non-polar Pbcn phase of HfO₂ with 9.38% of the cations replaced by Ce, no applied stress, one SQS realization with cell contents Hf₂₉Ce₃O₆₄ by r2SCAN+rVV10 → average effective coordination number of Ce 6.0, average length of bonds to Ce 2.246 Å, average effective coordination number of Hf 5.8, average length of bonds to Hf 2.083 Å, average effective coordination number of O 2.9, average length of bonds to O 2.092 Å
clean Si-Co-Si trilayer-terminated CoSi₂(111), surface Si atom (bonded to 3 Co and 3 Si, and to O of the adsorbate; 0.1 Å below the adsorbate-free surface's top heavy atom) beside reacted acetic acid (split into C2H3O (on Co and Si) and OH (on Si)), surface coverage 0.91 nm⁻² by RPBE ΔSCF on r2SCAN+rVV10 geometries (remark: its lab check passed, but had no case like this; other products may be lower) → binding energy Eb of the silicon 2p3/2 level with respect to the Fermi energy after calibration to one experimental line 99.79 eV, binding energy offset of the silicon 2p3/2 photoemission peak from the substrate's own peak 0.29 eV
defect complex V_O + 2 F near the heterointerface of an amorphous HfO₂ film on amorphous InGaZn₄O₇, 1.0 Å into the a-HfO₂ from interface 1 by DFT (r2SCAN) (remark: one site in one model; shallow levels aren't counted) → Fermi-level-independent charge state in the band gap of amorphous InGaZn₄O₇ 0.00 e
methylated amorphous SiO2 (a model of SiOCH), with 2.8 Si-CH3 and 1.4 OH per nm², reaction O-H* + MoOCl4 → O-MoCl4(OH)*, 1.45 nm² cell, gas at 10 Pa by transition-state theory on optB88-vdW//r2SCAN+rVV10 (remark: r2SCAN+rVV10 missed its lab check on sticking probabilities; one patch of a glass that a learned potential made; the slab may have a lower form; with estimated vibrations) → log10 k_fwd (k_fwd in s⁻¹, adsorbed reactant) at 250 °C 1.1
fluorinated monoclinic ZrO₂(001) carrying 7.5 μ-F per nm², after 0.9 HF per nm² have adsorbed, periodic surface cell, 1.07 nm² in area by r2SCAN+rVV10 (remark: from a provisional projection) → ICOHP(H-O), mean for added H bonded to 1 O -9.21 eV, mean hydrogen–oxygen bond order (ICOBI) for added hydrogen bound to 1 O 0.77
gaseous RuCpH⁺, doublet, cation of: (cyclopentadienyl)hydridoruthenium by ωB97X-D3(BJ) → Hirshfeld atomic charge of Ru 0.65 e, charge on the Cp moiety from Hirshfeld population analysis 0.39 e, charge from Hirshfeld population analysis on the lone H bound to the central Ru -0.05 e, Hirshfeld Nα − Nβ for the Ru atom 0.82, Hirshfeld spin density on the cyclopentadienyl ligand 0.11, Hirshfeld ρs of the terminal H at the central Ru 0.07
a-InGaZnO₄ (low density, 5.53 g/cc), O atom (neighbours Ga at 1.88 Å (which has 4 O), Zn at 2.00 Å (4 O), Zn at 2.13 Å (4 O), In at 2.26 Å (4 O); 3.31 Å from the defect) at an O vacancy (charge +1; the missing O was bonded to 2 In and 1 Ga; nearest metals In at 1.9 Å, In at 2.2 Å, Ga at 2.9 Å, Ga at 3.2 Å and Zn at 3.2 Å) by HSE06 on r2SCAN geometries (remark: a learned potential made the glass; this form is never the stable one in HSE06) → Ns↑ − Ns↓ in the atom's PAW sphere 0.006 electrons, l = 1 projected spin population in the atom's PAW augmentation sphere 0.060 electrons
Si(001)-(2×1), bare except at the reaction site, reaction PH2* → PH* + H* (decomposition of an adsorbed fragment; the group's H moves to a surface Si atom that is two bonds from its site, and its P atom bonds to a surface Si atom that is two bonds from its site) at the two atoms of one dimer (Si-PH2 and Si-H), slab model with a 2.36 nm² lateral cell by rev-vdW-DF2//r2SCAN+rVV10 (remark: r2SCAN+rVV10 missed its lab check on barriers; a bare dimer is flat rather than buckled in some state; a spin crossing wasn't calculated) → forward reaction barrier, Ea,fwd 1.20 eV
bare Cu(111), reaction HfCl4 → HfCl3* + Cl* at a full inhibitor layer of trichloro(propyl)silane (bound by Si(nPr)Cl3 → SiC3H7Cl2* + Cl*; 2.0 per nm²), less one molecule per cell,, 1.48 nm² cell, gas at 10 Pa by transition-state theory on optB88-vdW//r2SCAN+rVV10 (remark: not checked against measurements; the product can fall back, so it assumes a further step that takes 1 s; with estimated vibrations) → log10 of the net rate per site in s⁻¹ at 150 °C, for this reaction in the absence of competing ones -2.7, log10 of the net rate per site in s⁻¹ at 250 °C, for this reaction in the absence of competing ones -3.3, log10 of the net rate per site in s⁻¹ at 350 °C, for this reaction in the absence of competing ones -4.7
polar orthorhombic (Pca21) HfO₂ with La on 12.5% of the cation sites and compensating vacancies on 3.12% of the O sites, (111) film with εxx = εyy = 0% in the film plane, one quasirandom Hf₂₈La₄O₆₂ supercell, monodomain, index 1 for the long axis, index 3 for the polarization direction relative to fluorite by r2SCAN+rVV10 (remark: not checked against measurements) → piezoelectric coefficient e33 -0.32 C/m², piezoelectric coefficient e31 -0.78 C/m², piezoelectric coefficient e32 -1.01 C/m², piezoelectric coefficient e15 0.00 C/m², piezoelectric coefficient e24 0.59 C/m²
amorphous Si₃N₄ with 4.3 NH₂/nm² and 4.3 NH/nm², band of the rock of NH2 bonded to Si (the lower in wavenumber of 2 such; 4 modes per cell), computational cell 1.2 nm² in area by DFT-PBEsol (remark: not checked against measurements; one small patch, and a learned potential made the glass) → IIR per cell (E ⊥ surface) 23 km/mol
AlCl₃ on the fully Si–OH terminated 4H-SiC(0001) surface, non-dissociative adsorption, θ = 1.02 nm⁻² by ωB97M-V//r2SCAN+rVV10 (remark: not checked against measurements; an idealized termination) → adsorption energy referenced to half a gas-phase Al₂Cl₆ molecule -1.06 eV
polar orthorhombic (Pca21) ZrO₂ with Tm on 12.5% of the cation sites and compensating vacancies on 3.12% of the O sites, no applied stress, one SQS realization with cell contents Zr₂₈Tm₄O₆₂ by DFT (r2SCAN) (remark: not checked against measurements; the polar phase is strongly distorted; 4f levels left out) → calculated band gap (counting any defect levels) 4.05 eV
Al(CH₃)ClI adsorbed at the Al-terminated γ-TiAl(110) surface by rev-vdW-DF2 (remark: this method missed its lab check on binding energies; some starts fell apart, so it may be short-lived) → Gibbs free energy change on adsorption (harmonic) at 200 °C and 10 Pa -0.45 eV, Gibbs free energy change on adsorption (harmonic) at 300 °C and 10 Pa -0.17 eV, Gibbs free energy change on adsorption (harmonic) at 400 °C and 10 Pa 0.10 eV
model of the nitrided Si(001)–SiO₂ interface, Si atom (bonded to 1 H at 1.63 Å, 1 O at 1.64 Å and 2 Si at 2.33 Å; bonded to the added H; 1.3 Å into the Si from the interface) at a regular Si-Si bond with added H (charge +1; 1.2 Å into the Si from the interface) in a stack by HSE06 ΔSCF (remark: atoms' shifts narrowly missed their lab check; one small model of the interface; the frozen core made Si's shifts 12% too large in test molecules) → defect-induced shift in the Si 2p binding energy of the same atom 1.04 eV
cubic perovskite SrTiO₃, Mo substituting for Ti (MoTi) by DD-RSH-CAM (remark: less sure for a partly filled d or f shell; a charge may not be stable) → (+/0) thermodynamic transition level above the valence band edge 3.04 eV, (+/0) thermodynamic transition level below the conduction band edge 1.23 eV